We ran r2SCAN+rVV10 on chalcopyrite CuInS2 (I-42d) and found that its net spin moment is 0.00 Bohr magnetons per atom.